formula & symmetry & case & method & remark & vibrational energy ħω of Br in the fixed host (lower of two modes across the path) [meV] & vibrational energy ħω of Br in the fixed host (higher of two modes across the path) [meV] \\
\hline
Al1 Ti1 & P4/mmm, #123 & interstitial Br diffusion, transition state (highest barrier) for 3D diffusion, Br surrounded by 3 Al and 3 Ti, host Al/Ti off their lattice positions & r2SCAN & run without spin, though r2SCAN would give the crystal moments & 20 & 39 \\